According to DFT-PBE, orthorhombic Ti$_5$CN$_4$ in Immm, orthorhombic (-0.8% uniaxial strain parallel to [001]) has an electronic density of states near the Fermi level (within about 0.2 eV) of 0.385 states/eV per atom, a total energy per atom referenced to zero strain of 0.942 meV per atom and a uniaxial stress (+ tensile, − compressive) of -3.688 GPa.
According to optB88-vdW, tetragonal FePb$_2$SbO$_6$ in P4/mmm, tetragonal (pressure: 4 GPa) has an electronic density of states near the Fermi level (within about 0.2 eV) of 0.282 states/eV per atom, a spin polarisation in the vicinity of the Fermi level of -66.51 % and a largest local spin magnetic moment μ$_{spin}$ of 3.606 μB.
According to GFN1-xTB (tight binding), 3R-niobium disulfide in R3m, rhombohedral has an electronic density of states near the Fermi level (within about 0.2 eV) of 1.405 states/eV per atom and an average band velocity magnitude at E$_F$ of 1.154 10⁵ m/s.
At the optB88-vdW level, Sc2AlBi3 in P-6m2 shows an electronic density of states near the Fermi level (within about 0.2 eV) of 0.376 states/eV per atom.
At the DFT-PBEsol level, tetragonal RuNiGe$_2$ in P4/mmm, tetragonal (applied [110]–[001] shear of +5.4%) shows an electronic density of states near the Fermi level (within about 0.2 eV) of 0.492 states/eV per atom, an average band velocity magnitude at E$_F$ of 4.216 10⁵ m/s, a total energy per atom referenced to zero strain of 4.686 meV per atom and a shearing stress of 2.371 GPa.
According to MS2, a 2D sheet of zirconium ditelluride (+1% uniaxial strain along the shortest lattice vector) has an electronic density of states near the Fermi level (within about 0.2 eV) of 0.263 states/eV per atom.
At the DFT-PBEsol level, IrCoNi2Si4 in Pm (+1.5% biaxial strain in the (001) plane) shows an electronic density of states near the Fermi level (within about 0.2 eV) of 0.374 states/eV per atom, a total energy per atom referenced to zero strain of 5.473 meV per atom and a half-trace of the in-plane stress tensor (compression negative) of 4.739 GPa.
At the DFT-r2SCAN level, CaF2-type nickel disilicide (pressure: 3 GPa) shows an electronic density of states near the Fermi level (within about 0.2 eV) of 0.268 states/eV per atom and an average band velocity magnitude at E$_F$ of 6.586 10⁵ m/s.